Calculated properties

r²SCAN+rVV10 run on Mg2CoAl3 (P63/mmc) finished: formation enthalpy = -0.16 eV per atom
HSE06 run on Si6CSn3Ge2 (C2, #5) finished: formation enthalpy = 0.27 eV per atom
SevenNet-0 (machine-learned potential) run on NaNCO (R-3, #148) finished: formation enthalpy = -0.24 eV per atom
PET-OMAD-S (machine-learned potential) run on Al4P2BiSb (P-4m2, #115) finished: formation enthalpy = -0.21 eV per atom
LDA run on ordered Hg0.25Cd0.75S (P-4m2, #115) finished: formation enthalpy = -0.57 eV per atom
LDA run on Ag2MgSe4 (I4_1/a, #88) finished: formation enthalpy = -0.24 eV per atom
PET-OMAD-S (machine-learned potential) run on ZnCu2AsS4 (I-42m, #121) finished: formation enthalpy = -0.31 eV per atom
LDA run on Zn3LaAl2 (P6/mmm, #191) finished: formation enthalpy = -0.28 eV per atom
optB88-vdW run on In2AgBa (R3m, #160) finished: formation enthalpy = -0.34 eV per atom
PBEsol run on InAuSn (F-43m) finished: formation enthalpy = -0.21 eV per atom
HSE06 run on ordered Ba0.5Sr0.5Ru2GeAs0.5P0.5 (Amm2, #38) finished: formation enthalpy = -0.77 eV per atom
PBEsol run on ZnCs2O2 (Ibam, #72) finished: formation enthalpy = -1.30 eV per atom